{"formula": "film of IrGe(101) on rhombohedral InSe(0001)", "xc": "r²SCAN+rVV10", "shortest nearest-neighbour distance across the interface [angstrom]": 2.56, "interfacial dipole shift [eV]": 0.50}
{"formula": "film of TaSe3(001) on TiSe(10-10)", "xc": "r²SCAN+rVV10", "work of separation [J m⁻²]": 0.70, "shortest nearest-neighbour distance across the interface [angstrom]": 2.69, "contact potential difference (CPD) [eV]": 1.61}
{"formula": "film of hexagonal La(0001) on Cu2HgSiS4(010)", "xc": "r²SCAN+rVV10", "shortest nearest-neighbour distance across the interface [angstrom]": 2.84, "interfacial dipole shift [eV]": -1.78}
{"formula": "ZrSi2 on Si(001), with segregated Sc", "xc": "r²SCAN with HSE06 band edges", "remark": "this method failed its lab check", "electron Schottky barrier [eV]": 0.38, "hole Schottky barrier [eV]": 0.74}
{"formula": "Au(001) on SrMoO4(001)", "xc": "r²SCAN+rVV10", "interfacial distance [angstrom]": 2.39}
{"formula": "NbRuSb(110)/cubic ZrO2(110) heterointerface", "xc": "r²SCAN+rVV10 with HSE06 band edges", "valence band offset ΔEv (positive if lower in ZrO2) [eV]": 3.30, "conduction band offset ΔEc (positive if lower in ZrO2) [eV]": -0.70}
{"formula": "IrMg gate on Al2O3", "xc": "r²SCAN with HSE06 band edges", "remark": "a learned potential made the glass; doubtful", "hole Schottky barrier [eV]": 4.947}
{"formula": "Se in place of Si at the interface of TiSi(010) on Si(110)", "case": "1.59×10¹⁴ per cm²", "xc": "HSE06 hybrid DFT", "remark": "an idealized interface; the same calculation in r2SCAN failed its lab check", "electron Schottky barrier height [eV]": 0.33, "ΦBp [eV]": 0.82}
{"formula": "film of Hf(10-10) on MgWO4(010)", "xc": "r²SCAN+rVV10", "remark": "this method failed a lab check: work of separation", "work of separation [J m⁻²]": 2.15}
{"formula": "Ge0.46875Si0.53125/Si heterojunction on Si0.75Ge0.25(001)", "xc": "HSE06 with spin–orbit coupling", "conduction band offset ΔEc (positive if lower in Ge0.46875Si0.53125) [eV]": -0.324, "valence band offset ΔEv (positive if lower in Si) [eV]": 0.365, "calculated energy gap of Ge0.46875Si0.53125 [eV]": 0.920, "calculated energy gap of Si [eV]": 0.961}
{"formula": "largely disordered Ti3Tl on amorphous ZrO2 with 2 O/nm² between them", "xc": "r2SCAN meta-GGA", "remark": "a learned potential made the glass", "vacuum work function of the separated metal slab [eV]": 3.740, "rigid work of separation [J m⁻²]": 3.512}
{"formula": "SiH/MoSi2N4 bilayer", "xc": "r²SCAN+rVV10 with HSE06 band edges", "conduction band offset ΔEc (positive if lower in MoSi2N4) [eV]": 0.911}